Computed values

formula & symmetry & case & functional & Poisson's ratio (Hill) \\
\hline
Kr & Fm$\bar{3}$m, cubic & at 4 GPa & LDA & 0.322 \\